1. Cu2GaZn3 (P-4m2): r2SCAN bulk resistivity at room temperature 6.7 μΩ-cm
2. BaMgAg2In2 (P-3m1): r2SCAN bulk resistivity at room temperature 22.1 μΩ-cm
3. TaNb2W2Mo (Cmmm): r2SCAN bulk resistivity at room temperature 7.2 μΩ-cm
4. Al1 Cu1 Ta1 (Imma): PBEsol bulk resistivity at room temperature 23.8 μΩ-cm